First-principles data

Co(0001) clean surface, reaction Ti(NMe2)4 → Ti(NMe2)3* + NMe2* (dissociative adsorption), in-plane supercell area 0.84 nm² / r²SCAN+rVV10 (remark: crowded by its periodic images) / q_Bader of the reacting Co atom at the TS 0.19 e / q_Bader of the reacting Ti atom at the TS 1.89 e / q_Bader of the reacting N atom at the TS -1.11 e